formula; system; theory; remark; ionization rate constant K_iz for Maxwellian electrons at T_e = 2 eV [m³/s]; ionization rate constant K_iz for Maxwellian electrons at T_e = 3 eV [m³/s]; ionization rate constant K_iz for Maxwellian electrons at T_e = 5 eV [m³/s]; ionization rate constant K_iz for Maxwellian electrons at T_e = 10 eV [m³/s]
gaseous CH2SiH3; name: silylmethyl radical; binary-encounter-Bethe (BEB) theory on Hartree-Fock orbitals with an ωB97M-V threshold; not checked against measurements; 1.6e-16; 1.4e-15; 9.4e-15; 5e-14
gaseous Nb(NMe2)3; name: tris(dimethylamido)niobium; binary-encounter-Bethe (BEB) theory on Hartree-Fock orbitals with an ωB97M-V threshold; "not checked against measurements; Hartree-Fock's electronic state may differ from DFT's"; 1.8e-15; 9.1e-15; 4.6e-14; 2.1e-13
gaseous Mn(O2CH)2; name: bis(formato)manganese; binary-encounter-Bethe (BEB) theory on Hartree-Fock orbitals with an ωB97M-V threshold; "not checked against measurements; Hartree-Fock's electronic state may differ from DFT's"; 1.4e-16; 1.3e-15; 1e-14; 6.1e-14
gaseous FeBr(CO)4; name: bromotetracarbonyliron; binary-encounter-Bethe (BEB) theory on Hartree-Fock orbitals with an ωB97M-V threshold; "not checked against measurements; Hartree-Fock's electronic state may differ from DFT's"; 3.9e-16; 2.8e-15; 1.8e-14; 9.4e-14
gaseous Al(SiH3)3; name: tris(silyl)aluminium; binary-encounter-Bethe (BEB) theory on Hartree-Fock orbitals with an ωB97M-V threshold; not checked against measurements; 7.9e-16; 5.6e-15; 3.2e-14; 1.5e-13
gaseous OsO2F; name: fluorodioxoosmium; binary-encounter-Bethe (BEB) theory on Hartree-Fock orbitals with an ωB97M-V threshold; "not checked against measurements; its ionization threshold is unsure; Hartree-Fock's electronic state may differ from DFT's"; 5.5e-17; 6e-16; 5.2e-15; 3.6e-14
gaseous Zn(tBu); name: (tert-butyl)zinc; binary-encounter-Bethe (BEB) theory on Hartree-Fock orbitals with an ωB97M-V threshold; not checked against measurements; 1.1e-15; 5.3e-15; 2.5e-14; 1.1e-13
gaseous NCl; name: nitrogen monochloride; binary-encounter-Bethe (BEB) theory on Hartree-Fock orbitals with an ωB97M-V threshold; not checked against measurements; 6.6e-17; 6.5e-16; 4.9e-15; 2.8e-14
gaseous Ga(OMe); name: methoxogallium; binary-encounter-Bethe (BEB) theory on Hartree-Fock orbitals with an ωB97M-V threshold; not checked against measurements; 2.6e-16; 1.9e-15; 1.1e-14; 5.3e-14
gaseous Ga(O2CH); name: (formato)gallium; binary-encounter-Bethe (BEB) theory on Hartree-Fock orbitals with an ωB97M-V threshold; not checked against measurements; 1.9e-16; 1.4e-15; 8.8e-15; 4.6e-14
gaseous SF4Cl; name: chlorotetrafluorosulfur; binary-encounter-Bethe (BEB) theory on Hartree-Fock orbitals with an ωB97M-V threshold; not checked against measurements; 5.5e-17; 6.2e-16; 5.6e-15; 3.9e-14
gaseous Ti(NCO)4; name: tetrakis(isocyanato)titanium; binary-encounter-Bethe (BEB) theory on Hartree-Fock orbitals with an ωB97M-V threshold; "not checked against measurements; Hartree-Fock's electronic state may differ from DFT's"; 1.9e-16; 1.9e-15; 1.5e-14; 9.5e-14